DFT results

| Crystal | Space group | Method | Effective mass of electrons [m_e] |
|---|---|---|---|
| Mg2Cd3HgTe6 | P3m1 | DFT-LDA | 0.06 |